According to HSE06, Ta4SiSb2I2 (space group C2/m) has a calculated band gap of 0.0 eV. At the r2SCAN level, titanium vanadium germanide (TiV6Ge6) (space group P6/mmm, #191) shows a calculated band gap of 0.0 eV.